First-principles data

Compound & Space group & System & Method & Calculated smallest direct gap [eV] \\
\hline
PtSSe & #11 & ultrathin sheet, 3-layer stack & GGA-PBE & 0.640 \\
Al$_4$P$_3$As & #8 & (010) facet, 5.9-Å-thick slab & HSE06 hybrid DFT & 0.990 \\